Computed values

The oxygen self-interstitial (O_i) in potassium manganese chromium oxide (K3MnCrO8) (R3m) (host decomposition products as atomic reservoirs) was studied in r2SCAN with HSE06 band edges, where its midgap formation energy equals 1.06 eV.